First-principles data

A Zn atom (bonded to 4 O; 3.70 Å from the defect) at an O vacancy (charge +2; the missing O was bonded to 1 In, 1 Ga and 1 Zn; nearest metals Ga at 2.1 Å, In at 2.5 Å, Zn at 2.5 Å, In at 3.3 Å and Ga at 3.4 Å) in low-density amorphous InGaZnO4 (4.75 g/cm³) was studied in HSE06 on r2SCAN geometries (remark: such values missed their lab check; a learned potential made the glass), where its ⁶⁷Zn NQCC (C_Q) equals -17.7 MHz.